Calculated properties

PET-OMat-S (machine-learned potential) predicts that the (001) surface of LaZr2Sn (space group Cmcm) (4.4 Å film) has a surface formation energy of 1.15 J/m2.